compound  space group  case  functional  remark  result
rhombohedral As2TeSe2  R-3m, #166  -  r2SCAN+rVV10  -  monolayer electron affinity χ 4.75 eV; geometric thickness of one layer (without vdW radii) 6.71 Å; lattice strain on going from bulk to free-standing monolayer -0.6 %; interlayer spacing in the crystal 9.49 Å; shortest distance between atoms in adjacent layers 3.59 Å
Cr3.75Ta1.25Si3  I4/mcm  random alloy  r²SCAN  -  formation enthalpy -0.25 eV/atom
tetragonal Hg2CdZnS4  I-42m, #121  H(i)  HSE  -  (0/+1) thermodynamic transition level above the valence band edge 1.37 eV; (0/+1) thermodynamic transition level below the conduction band edge 0.00 eV
scheelite-type CaWO4  -  N(O), in the growth that favours it most  r2SCAN with HSE06 band edges  -  defect formation energy ΔHD,q (q = +3, EF = EV) -1.37 eV; defect formation energy ΔHD,q (q = +2, EF = EV) -0.59 eV; defect formation energy ΔHD,q (q = +1, EF = EV) 0.93 eV; defect formation energy ΔHD,q (q = 0, EF = EV) 2.65 eV; defect formation energy ΔHD,q (q = -1, EF = EV) 4.93 eV
monoclinic SrPt2S4(010) surface  P21/m, #11  top layer a half layer of PtS2, then SrPtS2  r²SCAN  -  calculated surface bandgap Eg 0.00 eV
C49 HfGe2(001) surface  -  top layer a half layer of HfGe2, then HfGe2  r²SCAN  -  mean in-plane tensile surface stress 2.1 N/m
HP2-SiS2  P21/c, #14  H(i)  r2SCAN with HSE06 band edges  -  (−1/+1) thermodynamic transition level above the valence band edge 2.34 eV; (−1/+1) thermodynamic transition level below the conduction band edge 1.52 eV
hexagonal Ta5S8(10-11) surface  P63/mmc, #194  top layer a half layer of S, then Ta, 2 S, 2 S and 4 Ta and, on the other side, top layer a half layer of S, then 2 S and 4 Ta  r²SCAN  -  surface energy γ̄ (mean of top and bottom surfaces) 1.19 J m-2; isotropic part of the mean tensile surface stress 1.0 N/m
La2O2Te  I4/mmm  (101) surface, ending in half a plane of Te over O, from the bulk band edges  HSE  -  valence band maximum below the vacuum level 5.36 eV
cubic Zn4Se3S  P-43m, #215  N(S), in the growth that favours it most  r2SCAN with HSE06 band edges  -  formation energy with the Fermi level at midgap 1.59 eV
calcium-ferrite-type CaCo2O4  -  Cl(O), site 4c at 0.3 0.25 0.85  HSE  further charges may be stable  (0/+1) thermodynamic transition level above the valence band edge 2.45 eV; (0/+1) thermodynamic transition level below the conduction band edge 1.10 eV
monoclinic Zn2Ti3O8(100) surface  C2/m, #12  top layer Zn, then 4 O, from the bulk band edges  r²SCAN  -  valence band maximum below the vacuum level 6.89 eV
orthorhombic ErRh3Si2(110) surface  Imma, #74  top layer a half layer of Si, then Rh  r²SCAN  -  surface energy γ̄ (mean of top and bottom surfaces) 2.21 J m-2; isotropic part of the mean tensile surface stress 1.2 N/m
triclinic FeVO4·H2O(1-10) surface  P-1, #2  top layer H (out of H2O), then OH (out of H2O) and O  r2SCAN+U  -  energy of occupied surface states above the valence band maximum 0.29 eV; mean in-plane tensile surface stress 0.8 N/m
layered perovskite NaLaTiO4(100) surface  -  top layer NaLaTiO4, then NaLaTiO4  r²SCAN  -  outward relaxation of surface Na atoms relative to the slab center -0.34 Å; outward relaxation of surface La atoms relative to the slab center -0.19 Å; outward relaxation of surface Ti atoms relative to the slab center -0.07 Å
monoclinic NaNd2OsO6(11-3) surface  P21/c, #14  top layer O, then 2 O  r²SCAN  -  surface energy γ 1.19 J m-2